Calculated properties

When the band of the Mo-H stretch of MoH bonded to three Cl and O (one mode per cell) at the reacting site after the step O-MoCl4* + SiH4 → O-MoHCl3* + SiH3Cl (earlier: MoCl5 binds at O-H and loses Cl as HCl) on α-cristobalite SiO2(101) with a single-silanol density of 4.9 nm⁻² (supercell cross-section 1.6 nm²) is calculated with DFT (PBEsol) (remark: the product may have lower forms), the average length of the bonds undergoing the stretching vibration is 1.668 Å.